Computed values

Pt3Hg (space group No. 221), +0.8% biaxial strain in the (111) plane; LDA (remark: without LO-TO splitting); highest optical phonon frequency at Γ 186 cm-1
Re6InGeC2 (space group No. 123); PET-OMat-S (machine-learned potential) (remark: without LO-TO splitting); highest optical phonon frequency at Γ 812 cm-1